formula  system  method  remark  result
bare (0001)-oriented β-Si₃N₄ surface  C atom (in CF2; bonded to 2 F, and to N of the surface) of reacted CF4 (split into CF2 (on N) and 2 × F (on Si)), surface coverage 0.67 nm⁻²  PBEsol ΔSCF on r2SCAN+rVV10 geometries  not checked against measurements; the surface is metastable, as it has a lower form; other products may be lower; less sure, as electrons probably drifted into a level that the hole pulls down  XPS chemical shift of C 1s vs. C bonded to 4 F in CF₄(g) -5.31 eV
α-cristobalite SiO₂(101) with 4.9 Q³ silanols/nm²  C atom (in a molecule with no bond to the surface; bonded to H and 2 C; one of 4 alike) of intact adsorbed benzotriazole, surface coverage 0.61 nm⁻²  PBEsol ΔSCF on r2SCAN+rVV10 geometries  not checked against measurements  core-level C 1s binding-energy shift (relative to C bonded to H and 2 C in gaseous benzotriazole, a mean over 4 such atoms) -0.06 eV